r2SCAN run on Li3Ca2USe6 [C2/m] finished: constant-volume specific heat (Cv, 298 K) = 0.350 J g⁻¹ K⁻¹